DFT results

## B2 Ga1 In1 N4 (P2/m)
AM05 results
calculated band gap: 1.55 eV

## Sn2STe, sheet, +2% biaxial strain in its plane
HSE06@PBE results
calculated band gap: 0.96 eV

## ε-tantalum mononitride (P-62m), (0001) plane strained biaxially by +1.5%
AM05 results
calculated band gap: 0.00 eV
expt.: unstrained TaN (ε, hexagonal, P-62m): band gap 0 eV (a metal, no gap)

## Ge1 O4 Zn3 (R3m)
rSCAN results
calculated band gap: 0.54 eV